LaCoPoO6 in P312, trigonal, +3% isotropic strain within the (0001) plane
functional: DFT-PBEsol
remark: without LO-TO splitting
maximum zone-center phonon frequency (no LO-TO splitting): 627 1/cm